Computed values

According to r²SCAN, B4 Ni1 Zr1 (110) (#65) (thickness t = 11.2 Å) has a calculated band gap of 0.00 eV.
According to PBEsol+D3, Au2 Bi1 Mg1 (110) (#123) (thickness t = 4.8 Å) has a calculated band gap of 0.00 eV.
According to HSE06, Ge3 Ru4 Ti1 (#139) has a calculated band gap of 0.00 eV.
According to r2SCAN+D3(BJ)-ATM+SOC, stannite-type CuZn2InS4 (100) (thickness t = 8.1 Å) has a calculated band gap of 1.55 eV.
At the TM level, Fe1 P1 Se1 (001) (#14) (thickness t = 5.3 Å) shows a calculated band gap of 0.00 eV.
At the HSE06 level, Co1 Ru1 Sc2 (110) (#123) (thickness t = 6.6 Å) shows a calculated band gap of 0.00 eV.
At the HSE06 level, Fe4 Hf5 Ta1 (110) (#123) (thickness t = 8.8 Å) shows a calculated band gap of 0.00 eV.
According to HSE06, Pb1 Sr4 Te5 (#139) has a calculated band gap of 1.93 eV.